First-principles data

When an extra Rh atom in amorphous Al2O3 (charge +1, mean over cells) is calculated with r2SCAN (remark: a learned potential made the glass), the Bader charge of Rh at the highest-energy point of the migration path is 0.40 e, the total spin magnetic moment at the top of the migration barrier is 0.5 Bohr magnetons, the closest-atom distance from Rh in the transition-state configuration for migration is 2.04 angstrom and the transition-state strain energy of the glass matrix for migration is 2.21 eV.
When a surface Rh atom (bonded to 2 H and 9 Rh; level with the adsorbate-free surface's top heavy atom) beside reacted H2 (split into 2 × H (on Rh)) on bare (111)-oriented rhodium surface (1.01 nm⁻² coverage) is calculated with r2SCAN on r2SCAN+rVV10 geometries (remark: other products may be lower), the Rh Bader charge (ground state) is 0.05 e and the Bader charge on Rh in the core-hole state, including the charge of the hole is -0.08 e.
We ran r2SCAN+rVV10 on lone rhodium atom on a free-standing one-layer 1T-TiS2 membrane with one missing S atom in the top face (adatom arriving from the upper side, at its relaxed position) and found that its Rh Bader charge is -0.03 e, its atomic moment of rhodium by Hirshfeld analysis is 0.03 Bohr magnetons, its net spin moment is 0.99 Bohr magnetons, its shortest Rh-Ti distance is 2.25 angstrom and its shortest Rh-S distance is 2.29 angstrom.
When GaS monolayer, free-standing, with one top-side S point vacancy and one Rh atom (adatom arriving from the upper side, at its relaxed position) is calculated with r2SCAN+rVV10, the Rh Bader charge is -0.44 e, the atomic moment of rhodium by Hirshfeld analysis is 0.61 Bohr magnetons, the net spin moment is 1 Bohr magnetons and the shortest Rh-Ga distance is 2.36 angstrom.
We ran r2SCAN on Rh interstitial in hydrogenated amorphous silicon nitride (a-SiN:H, 20 at.% H) (for q = +3, averaged over cells with only the lowest-energy site of each counted) (remark: the glass is a bond-switching model; the guest binds to a flaw of the glass in some cells) and found that its Rh Bader charge is 0.78 e and its net spin moment is 0 Bohr magnetons.
When Rh at an Ta site in a-Ta40W35Si25 (site-averaged) is calculated with r2SCAN (remark: a learned potential made the glass), the Rh Bader charge is -0.88 e, the V_Bader(Rh) is 17.1 Å³, the atomic magnetic moment of Rh is 0.0 Bohr magnetons and the shortest Rh–X distance (X = any atom) is 2.42 angstrom.
We ran r2SCAN+rVV10 on single Rh adatom on a free-standing pristine 1H-MoTe2 monolayer (in its adsorbed configuration) and found that its Rh Bader charge is -0.25 e, its atomic moment of rhodium by Hirshfeld analysis is 0.53 Bohr magnetons, its net spin moment is 1 Bohr magnetons, its shortest Rh-Te distance is 2.49 angstrom and its shortest Rh-Mo distance is 2.89 angstrom.
When isolated Rh atom on a suspended pristine GaSe monolayer (in its adsorbed configuration) is calculated with r2SCAN+rVV10, the Rh Bader charge is -0.05 e, the atomic moment of rhodium by Hirshfeld analysis is 0.69 Bohr magnetons, the net spin moment is 1 Bohr magnetons, the shortest Rh-Ga distance is 2.22 angstrom and the shortest Rh-Se distance is 2.40 angstrom.
When Rh on W's site in amorphous WSi2 (mean over sites) is calculated with r2SCAN (remark: a learned potential made the glass), the Rh Bader charge is -1.01 e, the V_Bader(Rh) is 17.1 Å³, the atomic magnetic moment of Rh is 0.0 Bohr magnetons and the shortest Rh–X distance (X = any atom) is 2.35 angstrom.
We ran r2SCAN on Rh at an Ni site in a-Ni50Zr50 (site-averaged) (remark: a learned potential made the glass) and found that its Rh Bader charge is -1.90 e, its V_Bader(Rh) is 23.5 Å³, its atomic magnetic moment of Rh is 0.0 Bohr magnetons and its shortest Rh–X distance (X = any atom) is 2.59 angstrom.
We ran r2SCAN on Rh interstitial in a-Ta50Si20N30 (initially placed in the largest voids and relaxed, averaged over sites) (remark: a learned potential made the glass) and found that its Rh Bader charge at the local minimum is -1.21 e, its Bader atomic volume of Rh in the relaxed resting position is 19.1 Å³, its local magnetic moment of Rh in the relaxed position is 0.0 Bohr magnetons and its relaxed NN distance around Rh is 2.30 angstrom.
We ran rev-vdW-DF2 on single Rh atom on freestanding 1H-TaS2 monolayer with one S vacancy in the top S layer (landing site for approach from below) and found that its Rh Bader charge is -0.27 e, its atomic moment of rhodium by Hirshfeld analysis is 0.00 Bohr magnetons, its net spin moment is 0 Bohr magnetons, its shortest Rh-S distance is 2.34 angstrom and its shortest Rh-Ta distance is 2.56 angstrom.